Simulation summary

According to DFT (r2SCAN), Ni3Si7P10 (Cm) has a net magnetic moment of 0.00 μB per atom.
At the DFT (r2SCAN) level, Heusler Pd₂HfIn shows a net magnetic moment of 0.00 μB per atom.
At the DFT-PBE level, HfNiAs (Pnma) shows a net magnetic moment of 0.00 μB per atom.
According to DFT-PBEsol, YNb4TcOs4 (P4/mmm) has a net magnetic moment of 0.00 μB per atom.
At the DFT (r2SCAN) level, Na2Nb2Si3O12 (P213) shows a net magnetic moment of 0.00 μB per atom.
At the DFT (r2SCAN) level, tetragonal CsOs₂B₂ (I4/mmm, no. 139) shows a net magnetic moment of 0.00 μB per atom.
According to DFT (r2SCAN), tetragonal Li₄CaN₂ (I4₁/amd, no. 141) has a net magnetic moment of 0.00 μB per atom.
According to DFT (r2SCAN), tetragonal Mg₂Rh₃Al₂ (P4/mmm, no. 123) has a net magnetic moment of 0.00 μB per atom.
According to DFT (r2SCAN), orthorhombic SrPtSn (Pnma, no. 62) has a net magnetic moment of 0.00 μB per atom.
At the DFT-PBEsol level, orthorhombic NbVB₄ (Immm, no. 71) shows a net magnetic moment of 0.00 μB per atom.
According to DFT (r2SCAN), LaYS (P4/nmm) has a net magnetic moment of 0.16 μB per atom.
At the hybrid DFT (HSE06) level, hexagonal CsLuO₂ (P6₃/mmc, no. 194) shows a net magnetic moment of 0.00 μB per atom.
According to DFT (r2SCAN), rhombohedral RbLuS₂ (R3̄m, no. 166) has a net magnetic moment of 0.00 μB per atom.
At the DFT (r2SCAN) level, monoclinic SrHf₂TaS₆ (C2/m, no. 12) shows a net magnetic moment of 0.00 μB per atom.
According to r2SCAN+rVV10, hexagonal ThGaAl (P6̄m2, no. 187) has a net magnetic moment of 0.00 μB per atom.
At the r2SCAN+rVV10 level, rhombohedral Mg₂SbI (R3̄m, no. 166) shows a net magnetic moment of 0.00 μB per atom.
According to DFT-PBEsol, AuCu3-type UIr₃ has a net magnetic moment of 0.00 μB per atom.
At the r2SCAN+rVV10 level, orthorhombic NbO₂Cl (niobium dioxide chloride) (Ama2, no. 40) shows a net magnetic moment of 0.00 μB per atom.
According to DFT (r2SCAN), hexagonal ZnTi₃N₂ (P6₃/mmc, no. 194) has a net magnetic moment of 0.00 μB per atom.
According to DFT (r2SCAN), orthorhombic CaBrCl (calcium bromide chloride) (Pca2₁, no. 29) has a net magnetic moment of 0.00 μB per atom.
According to r2SCAN+rVV10, LiLaBr4 (I41/a) has a net magnetic moment of 0.00 μB per atom.
At the DFT (r2SCAN) level, tetragonal ZrNb₇ (P4/mmm, no. 123) shows a net magnetic moment of 0.00 μB per atom.
According to DFT (r2SCAN), orthorhombic NaPbScS₃ (Imm2, no. 44) has a net magnetic moment of 0.00 μB per atom.
At the DFT (r2SCAN) level, LiYIn2 (Fm-3m) shows a net magnetic moment of 0.00 μB per atom.
According to DFT (r2SCAN), cubic MgTa₃C₄ (Pm3̄m, no. 221) has a net magnetic moment of 0.00 μB per atom.
At the DFT (r2SCAN) level, tetragonal LaYO₂Te (P4/nmm, no. 129) shows a net magnetic moment of 0.00 μB per atom.
At the DFT (r2SCAN) level, hexagonal V₂CN (P6₃/mmc, no. 194) shows a net magnetic moment of 0.00 μB per atom.
According to r2SCAN+U, cubic Li₃UO₄ (Pm3̄m, no. 221) has a net magnetic moment of 0.00 μB per atom.
According to r2SCAN+rVV10, tetragonal HgAu₂SiTe₄ (I4̄2m, no. 121) has a net magnetic moment of 0.00 μB per atom.
According to DFT (r2SCAN), Ta4Ni2H3 (P-4m2) has a net magnetic moment of 0.00 μB per atom.
At the DFT (r2SCAN) level, tetragonal Mg₂Pd₅CdPb₂ (I4/m, no. 87) shows a net magnetic moment of 0.00 μB per atom.
At the r2SCAN+rVV10 level, monoclinic PtSi₂P₂ (P2₁, no. 4) shows a net magnetic moment of 0.00 μB per atom.